First-principles data

orthorhombic LaCN2F [Cmcm], (100) facet, 3.8 Å thick film by optPBE-vdW → computed smallest valence-to-conduction band gap at the same k-point 3.385 eV
rhombohedral VTe2H [R3m] by rVV10 → computed electronic band gap 0.62 eV
tetragonal Pd2CuIn [I4/mmm], (100) facet, 10.1 Å thick film by vdW-DF3-opt1 (remark: doubtful: it includes the strain energy of another functional's geometry) → surface energy per unit area 1.60 J m-2
rhombohedral Zr4Ti2NbN7 [R-3m], C_N center (site 3 of 4), doped with 3.57% carbon by PBEsol (remark: doubtful: the cells may differ in a second way, such as a distortion that only some of them made, so their differences needn't come from the stated change) → D(E) averaged from about 0.4 eV below to about 0.4 eV above EF 0.365 states/eV per atom